Calculated properties

* near-interfacial (V_O + H) defect in the a-Al₂O₃/bixbyite In₂O₃(001) heterostructure, in the amorphous Al₂O₃, 5.2 Å away from interface 1: HISS (remark: one site in one model; shallow levels aren't counted; the passivant doesn't stay bonded at the defect; includes a wider rearrangement of the stack) stable net charge for EF anywhere between Ev and Ec of bixbyite In₂O₃ 3 e